Computed values

At the harmonic transition-state theory on RPBE//rev-vdW-DF2 level, the reaction Rh(EtCp)(cod)* → Rh(cyclo[C(CHCH3)CHCHCHCH])(cod)* + H* on Rh(211) (cod: 1,5-cyclooctadiene) (remark: a bond is so stretched that an adsorbate may be little more than its pieces; an adsorbate's ring lies on the surface, and has nearly left its metal) shows a log10 of the backward rate constant in s⁻¹ (300 °C, per site at unit coverages) of -4.4.
At the harmonic transition-state theory on RPBE//rev-vdW-DF2 level, CH3OH* → CH3* + OH* on CH2CHCH2-precovered Ir(111) (2.9 CH2CHCH2/nm²) (periodic surface cell of 1.03 square nanometres) (remark: the program warned about an electronic state; a lower path, on which other bonds change too, may exist) shows a log10 of the backward rate constant in s⁻¹ (300 °C, per site at unit coverages) of -3.2 and a log10 of the reaction probability per collision from the gas (300 °C, if the layer doesn't block it) of -25.5.
According to harmonic transition-state theory on RPBE//rev-vdW-DF2, the reaction Ru(PhEt)(chd)* → Ru(chd)* + PhEt* on Ru(10-11) (PhEt: ethylbenzene, chd: 1,3-cyclohexadiene) (remark: an adsorbate's ring lies on the surface, and has nearly left its metal; the path may rise further; only an estimate, as no saddle converged) has a log10 of the backward rate constant in s⁻¹ (300 °C, per site at unit coverages) of -14.3.
At the harmonic transition-state theory on optB88-vdW//rev-vdW-DF2 level, the elementary step CH3CH2I* → CH3CHI* + H* on CO-covered Mo(110) with 10.7 preadsorbed CO per nm² (periodic surface cell of 1.12 square nanometres) (remark: the same calculation in rev-vdW-DF2 missed its lab check on clean surfaces' barriers; the layer rearranges into a higher form than its reference, and a lower one may exist; an adsorbed state may be short-lived) shows a log10 of the backward rate constant in s⁻¹ (300 °C, per site at unit coverages) of 7.9.